Compound & Case & Theory & Remark & Result \\
\hline
Si(NHSiH3)3-NH2 + NH3 reaction in water (Si–N bond breaking, silicon nitride cluster model) & explicit solvation by 3 further H2O, 1 mol dm⁻³ etchant, by an associative mechanism & LC-ωPBE-D3(BJ)/SMD//B3LYP-D4 & this method missed its lab check & relative Gibbs energy of intermediate 3 (adduct, 25 °C, separated reactants = 0) 56.0 kJ mol⁻¹; TS4 Gibbs energy ΔG referenced to the separate reactants at 25 °C (Si–N bond rupture) 66.4 kJ mol⁻¹; free energy of the product complex with respect to the isolated reactants at 25 °C 11.9 kJ mol⁻¹ \\
the aqueous cleavage of the Ti-O bond of Ti(OH)2F-OTi(OH)3 (a cluster model of TiO2) by H2O2 (keeping its O-O bond) & 3 further explicit waters, etchant at 1 mol/L, a path on which the metal first binds the new group & LC-ωPBE-D3(BJ)/SMD//B3LYP-D4 & this method missed its lab check; includes the metal's uptake of water; the metal may hold too few waters; forms with a further bridge, which can be much lower, were left out & ΔG(separated reactants → Int3, 25 °C) with the bond unbroken and a new metal-bound group other than H₂O -35.2 kJ mol⁻¹; TS4 Gibbs energy ΔG referenced to the separate reactants at 25 °C (Ti–O bond rupture) -2.6 kJ mol⁻¹; free energy of the product complex with respect to the isolated reactants at 25 °C -11.4 kJ mol⁻¹ \\